{"formula": "gas-phase conversion of RhClF5 to RhCl2F4 via protonolysis by HCl with release of HF", "xc": "ωB97X-D3(BJ)", "Rh-F distance (reacting bond in the first reactant) [Å]": 1.81, "Rh-F Mayer bond order (reacting bond in the first reactant)": 0.88, "Hirshfeld charge on the Rh in the first reactant [e]": 0.86, "H-Cl distance (reacting bond in the second reactant) [Å]": 1.28, "H-Cl Mayer bond order (reacting bond in the second reactant)": 0.99}